tetragonal Ba3CaOP2 [P4/mmm, no. 123] / PET-OMat-S (machine-learned potential) / volume 34.8 Å³/atom
cubic GeMn2O4 [Fd-3m, no. 227] / r2SCAN (remark: not the ground state; doubtful: it includes the strain energy of another functional's geometry) / formation energy -1.88 eV/atom
hexagonal MgNa2Sn [P63/mmc, no. 194], (0001) biaxial strain, ε = -3% / PET-OMat-S (machine-learned potential) / energy relative to the unstrained cell 13.19 meV/atom / mean in-plane stress, positive in tension -2.704 GPa
hexagonal Br2Cs3F [P-6m2, no. 187] / PET-MAD-S 1.6 (machine-learned potential) / volume 40.3 Å³/atom
cubic NbW [Pm-3m, no. 221] / PBE / bulk modulus 234 GPa
HfMoN2 [P-6m2] / PET-OMat-S (machine-learned potential) / lowest optical phonon at the zone centre (negative if imaginary) 125.1 cm⁻¹
rhombohedral Ge5Si3 [R3m, no. 160], (0001) biaxial strain, ε = +1.5% / vdW-DF-cx / calculated band gap 0.29 eV
tetragonal FeH6K2Li [P4/mmm, no. 123] / PET-OMat-S (machine-learned potential) / lowest optical phonon at the zone centre (negative if imaginary) 114.2 cm⁻¹
rhombohedral AlGa2InO6 [R3, no. 146], +1% strain along the [1-100] axis, no transverse cell relaxation / PBEsol / energy relative to the unstrained cell 0.967 meV/atom / uniaxial stress, positive in tension 3.509 GPa
monoclinic NbO5Ta [P2/m, no. 10] / PBE (remark: doubtful: it includes the strain energy of another functional's geometry) / formation energy -2.73 eV/atom
monoclinic Ge3N8Si3 [Pm, no. 6], uniaxial [010] strain of -2.25% / GLLB-SC / calculated smallest direct gap 5.292 eV
face-centered cubic palladium / optB88-vdW / bulk modulus 171 GPa; vs observed: bulk modulus 190.9 GPa (fcc)
Ba2LaTaO6 [P4/mmm] / MACE-MPA-0 (machine-learned potential) / formation energy -3.03 eV/atom
orthorhombic CuPdTi2 [Pmm2, no. 25], at the lattice parameters of Ti2PdAu / PBEsol / mean distance to the nearest neighbour 2.718 Å / mean distance from the Cu site to its 12 nearest neighbours 2.798 Å
Cd3ZnS4 [P-43m], at 3 GPa / LDA / calculated smallest direct gap 1.272 eV
L12 FeNi3, uniaxial [001] strain of +1% / MACE-MPA-0 (machine-learned potential) / energy relative to the unstrained cell 0.664 meV/atom / uniaxial stress, positive in tension 1.907 GPa